Within rVV10, tellurium incorporated on the selenium sublattice (Te_Se) (next to 1 Sn and 2 Ta) in TaSn2VSe8 in P2/m, #10 (1 in 16) (remark: doubtful: the cells may differ in a second way, such as a distortion that only some of them made, so their differences needn't come from the stated change) is found to have a spin polarization near the Fermi level of 16.82 %, a net μ_spin per cell of 1.034 Bohr magnetons and a maximum spin magnetic moment on a single atom of 0.711 Bohr magnetons.
Silicon incorporated on the phosphorus sublattice (Si_P) in Ag3PSe4 in P-43n, #218 (1 in 4) was studied in PBEsol, where its substitution energy E_sub equals -1.23 eV.
Neutral interstitial nitrogen (N_i) in AgAuMg2 in P4/mmm, #123 (32-atom cell) was studied in r2SCAN, where its maximum host-atom displacement Δr_max equals 0.513 Å.
Within optB88-vdW, IrSr3O6 in P21/c, #14 (remark: not the ground state) is found to have a maximum spin magnetic moment on a single atom of 1.476 Bohr magnetons.